ScPd2Al3 (P6/mmm); r²SCAN; bulk modulus 128 GPa
Tb$_{3}$P$_{2}$Se (P-3m1); linear response in r2SCAN; electron-phonon coupling λ 0.18
In4Sb2S9 (P-3c1); r2SCAN+rVV10; bulk modulus 79 GPa
MoV$_{3}$O$_{6}$(10-14) slab (R32); r2SCAN+rVV10; surface energy 1.69 J/m²
Li2C2 (Immm); r²SCAN; lattice thermal conductivity along a at 300 K by the Boltzmann equation in r2SCAN 7.00 W/(m K); lattice thermal conductivity along b at 300 K by the Boltzmann equation in r2SCAN 11.59 W/(m K); lattice thermal conductivity along c at 300 K by the Boltzmann equation in r2SCAN 7.33 W/(m K); free path beyond which half of the heat is carried at 300 K by the Boltzmann equation in r2SCAN 13.2 nm; mean lattice thermal conductivity with one isotope of each element at 300 K by the Boltzmann equation in r2SCAN 8.78 W/(m K); share of the heat-carrying phonons' scattering that is by four-phonon collisions at 300 K by the Boltzmann equation in r2SCAN 29.5 %
RhSb2 (P21/c); r2SCAN, calibrated; isomer shift of ¹²¹Sb -0.32 mm/s
W$_{3}$Se$_{5}$S (C2/m), temperature: 300, bands: hse06, carriers: holes, doping: 19; phonons at Γ and the response to a field (r2SCAN+rVV10); static permittivity, as AMSET was given it 11.6; polar phonon's effective energy 32 meV
Pb3Sn (P-4m2); r2SCAN+rVV10; formation energy 0.21 eV per atom